First-principles data

## vacuum-separated HfO2 (010) slab containing 6 cation layers and constructed from the monoclinic structure (space group P21/c), with 2 adsorbed HCl per face in a 26 Å² surface unit cell
r2SCAN+rVV10 results
remark: not checked against measurements
interlayer spacing between cation layers 1 and 2 (numbered from the surface, averaged over both faces): 2.584 Å
interlayer spacing between cation layers 2 and 3 (numbered from the surface, averaged over both faces): 2.599 Å
interlayer spacing between cation layers 3 and 4 (numbered from the surface, averaged over both faces): 2.590 Å

## vacuum-separated ZrO2 (-111) slab containing 5 cation layers and constructed from the monoclinic structure (space group P21/c), O → NH substitution, 2 per 44 Å² on each side
r2SCAN+rVV10 results
remark: not checked against measurements
interlayer spacing between cation layers 1 and 2 (numbered from the surface, averaged over both faces): 3.134 Å
interlayer spacing between cation layers 2 and 3 (numbered from the surface, averaged over both faces): 3.176 Å